Computed values

At the r2SCAN+DMFT at 600 K with a fixed double counting level, Fe3 Mg2 N8 Si3 in P-4, #81 (double counting: fixed, bands: r2scan, kelvin: 600) shows a sensitivity of the electrical resistivity to a factor-of-ten decrease in the assumed scattering rate of 33 % and an electronic thermal conductivity κ_e in the paramagnetic state at 600 K from DMFT of 0.6 W m⁻¹ K⁻¹.